Calculated properties

Task: estimate the rev-vdW-DF2 result for the Al(N(CH3)2)Br2 adsorbate on the Al-terminated ZrAl3(110) surface (D0₂₃ structure).
Answer: C-N bond length within the adsorbate 1.48 Å